B8 V3 Zr1 in P6/mmm by r2SCAN => ab-plane electron-phonon resistivity at 300 K 8.831 μΩ-cm, phonon-limited resistivity along the c axis at 300 K 19.50 μΩ-cm, electron-phonon coupling strength λ 0.298, electron mean free path at 300 K 10.62 nm
Hf3 Ir1 Zr2 in R-3m, in the Zr2Ti3Ir lattice by r2SCAN => ab-plane electron-phonon resistivity at 300 K 42.53 μΩ-cm, phonon-limited resistivity along the c axis at 300 K 27.91 μΩ-cm, electron-phonon coupling strength λ 0.415, electron mean free path at 300 K 4.684 nm
C1 N4 Ta1 V4 in P3m1 by r2SCAN => ab-plane electron-phonon resistivity at 300 K 27.70 μΩ-cm, phonon-limited resistivity along the c axis at 300 K 282.2 μΩ-cm, electron-phonon coupling strength λ 0.316, electron mean free path at 300 K 5.297 nm
Ba1 Ir1 Ni1 Zn1 in R3m by r2SCAN => ab-plane electron-phonon resistivity at 300 K 24.60 μΩ-cm, phonon-limited resistivity along the c axis at 300 K 93.40 μΩ-cm, electron-phonon coupling strength λ 0.502, electron mean free path at 300 K 7.537 nm